* Ni<sub>2</sub>O<sub>3</sub> (R-3), transition: Curie: PBE force theorem Curie–Weiss temperature from the magnetic force theorem -240 K
* Li<sub>2</sub>MnCl<sub>4</sub> (C2/m): r²SCAN+rVV10 magnetic moment 0.00 Bohr magnetons per atom
* TaNbO5 (Cc): r²SCAN+rVV10 magnetic moment 0.00 Bohr magnetons per atom
* KCo<sub>2</sub>SeS (I4mm): r²SCAN formation energy from the elements -0.67 eV per atom
* LuIr<sub>3</sub>B<sub>2</sub> (P6/mmm), spin-unpolarized: r²SCAN formation energy from the elements -0.73 eV per atom
* SrCaSb (I4/mmm): r²SCAN formation energy from the elements -1.12 eV per atom
* Ba<sub>4</sub>CrOsTc<sub>2</sub>O<sub>12</sub> (P4/mmm): r²SCAN+U volume 12.9 Å3/atom
* RbVF<sub>3</sub> (P6<sub>3</sub>/mmc): r²SCAN density 3.96 g/cm³, energy above the lowest-energy combination of other phases 75 meV/atom, cohesion energy 4.63 eV per atom
* NaBiMn<sub>2</sub>O<sub>6</sub> (R3): r²SCAN+rVV10 density 6.25 g/cm³, energy above the lowest-energy combination of other phases 37 meV/atom, cohesion energy 4.65 eV per atom
* FeF3 (P42/mnm): r²SCAN+U current spin polarization P (maximized over direction) 0.0 %, max. AM spin splitting 0.00 eV, mean altermagnetic band splitting 0.000 eV, energy of the lowest non-altermagnetic order relative to the lowest altermagnetic order -4.2 meV per magnetic atom
* Sr<sub>2</sub>CuO<sub>2</sub>F<sub>2</sub> (I4/mmm): r²SCAN+rVV10 formation energy from the elements -2.95 eV per atom
* MgSiN<sub>2</sub> (R-3m): r²SCAN volume 8.4 Å3/atom
* Lu<sub>5</sub>Y<sub>2</sub>Ir<sub>2</sub>S<sub>2</sub> (Imm2): GGA-PBE formation energy from the elements -1.08 eV per atom
* Na<sub>4</sub>Sr<sub>2</sub>O(PO<sub>4</sub>)<sub>2</sub> (I4/mmm): r²SCAN density 3.22 g/cm³, energy above the lowest-energy combination of other phases 62 meV/atom, cohesion energy 4.95 eV per atom
* Tl<sub>2</sub>HgSiTe<sub>4</sub> (I-42m): r²SCAN+rVV10 bulk elastic modulus 28 GPa
* Pd<sub>2</sub>SeS<sub>3</sub> (P1): DD-r²SCANH with spin-orbit coupling offset of the lowest direct gap above the band gap computed with DD-r²SCANH 0.38 eV
* CsAgTiO3 (C2/c): HSE magnetic moment 0.00 Bohr magnetons per atom
* WFe<sub>4</sub>NiAl<sub>4</sub> (Pmmn): r²SCAN calculated energy band gap 0.00 eV
* OsO2 (Pbcn): GGA-PBEsol formation energy from the elements -0.97 eV per atom; vs lab value: OsO2 (P42/mnm): formation enthalpy -70.4 kcal/mol (298 K)
* Sc<sub>6</sub>Hg<sub>2</sub>B (P-3m1): r²SCAN formation energy from the elements -0.33 eV per atom
* LaAcBiI<sub>5</sub> (C2/m): r²SCAN+rVV10 formation energy from the elements -1.59 eV per atom
* LaAu<sub>2</sub> (P-62m): r²SCAN volume 23.8 Å3/atom
* CaNdMg<sub>4</sub>Sb<sub>4</sub> (P-3m1): r²SCAN+rVV10 volume 28.0 Å3/atom
* PbBiO<sub>2</sub>I (I4mm): r²SCAN+rVV10 density 8.65 g/cm³, cohesion energy 3.81 eV per atom